Computed values

crystal  functional  remark  bond dissociation energy at 0 K [eV]
gas-phase bond fission of SnOBr2 yielding SnOBr + Br  ωB97M-V//ωB97X-D3(BJ)  not checked against measurements  2.17
the gas-phase dissociation MnI(CO)3 → Mn(CO)3 + I  r2SCAN-D4//ωB97X-D3(BJ)  not checked against measurements; the double hybrid and the other functionals disagree; a ground state's spin is unsure  3.10
reaction Co(OH)(g) → Co(g) + OH(g)  CCSD(T)//ωB97X-D3(BJ)  not checked against measurements  3.77
gas-phase bond fission of TaH2Cl3 yielding TaHCl3 + H  CCSD(T)//ωB97X-D3(BJ)  not checked against measurements  2.57